{"formula": "In4PAs2Sb", "sg": "I-42m", "xc": "DFT (PBE)", "formation enthalpy [eV per atom]": -0.21}